Compound & Symmetry & Theory & Upper bound on the polar well depth [meV/atom] & E_nonpolar − E_polar [meV/atom] \\
\hline
KSe3 & C2 & r2SCAN+rVV10 & 48.6 & 48.6 \\
orthorhombic La3SbS6 & #36 & r2SCAN+rVV10 & 56.6 & 136 \\
orthorhombic HgBaS2 & #26 & r2SCAN+rVV10 & 36.3 & 83.3 \\
orthorhombic Ge4TeSe3 & #31 & r2SCAN+rVV10 & 14.5 & 14.5 \\
SiTe & Cmc21 & r2SCAN+rVV10 & 10.5 & 10.5 \\
orthorhombic BiAg2O3 & #34 & DFT (r2SCAN) & 12.7 & 12.7 \\
trigonal Ge3Te2Se & #156 & r2SCAN+rVV10 & 19.7 & 19.7 \\
orthorhombic SnAg2Te2S & #36 & r2SCAN+rVV10 & -23.2 & -23.2 \\
monoclinic AsTe & #5 & r2SCAN+rVV10 & 27.2 & 27.2 \\
orthorhombic BiSr2SbS5 & #36 & r2SCAN+rVV10 & 36.6 & 36.6 \\
trigonal W3Te2Se4 & #156 & r2SCAN+rVV10 & 44.9 & 44.9 \\
rhombohedral SnGe7Te8 & #160 & r2SCAN+rVV10 & 19.5 & 19.5 \\